First-principles data

HSE06@PBE gives ordered Mg₀.₇₅Zn₀.₂₅O in Cmmm a computed maximum bandgap in the neighbourhood of the Fermi energy of 4.993 eV and a computed energy gap between occupied and unoccupied states of 4.993 eV. DFT (PBE) gives TiW in Cmmm a cell volume per atom of 16.2 Å³/atom. DFT (PBEsol) gives a (001) slab of ordered Sc₀.₅Al₀.₅N in I4₁/amd (8.4 Å thick film) an average nearest-neighbor distance of 2.046 angstrom, a film thickness measured between the outermost atomic centers of 6.462 angstrom and a shortest interatomic distance of 1.911 angstrom. HSE06@PBE predicts that Al₂SnSiO₇ in Cm has a computed band-gap energy of 4.60 eV.